DFT-HSE06 gives ordered GaSb0.75As0.25 (Amm2, No. 38) (remark: doubtful: it includes the strain energy of another functional's geometry) an E_mix (ref. GaAs and GaSb, both P42/mnm) of 23.32 meV per atom.